First-principles data

DFT-HSE06 gives Pb2Hg4Se3S3 (P1) (+3% biaxial strain in the (001) plane) a computed minimum vertical band gap of 2.058 eV.